First-principles data

NiNO2F6 [Cmmm] / rev-vdW-DF2 / V/N: 11.7 Å^3/atom
ScPbIO6 [#149] / QSGW / calculated smallest direct gap: 4.924 eV